Simulation summary

Crystal  Space group  System  Theory  Remark  Result
Be + Cd system (two neutral atoms in free space)  -  pair energy minus the sum of the isolated-atom energies, lowest state found  scalar-relativistic MP2  not checked against measurements; less sure, as one determinant describes the pair poorly  interaction energy (0.7 Å apart) 157.2 eV; interaction energy (2.2 Å apart) 0.951 eV
Mo2N  I41/amd  r2SCAN structure  r2SCAN  the lattice has imaginary phonons at 295 K in one or more functionals  mean Fermi velocity 4.59 ×10⁵ m/s
c-In2O3  -  Mg(In)–V(In), charge 0, spin 1, on the In site with 6 O at a mean 2.18 Å and the In site with 6 O at a mean 2.19 Å, about C1 symmetry, nucleus: O with 3 In at 2.06 to 2.15 Å, 3.61 Å from the atom with the most spin  r2SCAN on HSE06 geometries  in a test radical the isotropic part was over 25% off the all-electron value  isotropic ¹⁷O hyperfine coupling a -4.56 MHz; axial ¹⁷O hyperfine coupling b (A∥ = a + 2b) -4.25 MHz
InGaZnO4 in a low-density amorphous state at 4.75 g/cm³  -  In atom (bonded to 5 O at 2.07 to 2.27 Å), defect-free, melt-quenched sample 3  r2SCAN  such values missed their lab check, which had only other elements; a learned potential made the glass  quadrupole coupling C_Q of ¹¹⁵In -220 MHz; field-gradient asymmetry η 0.33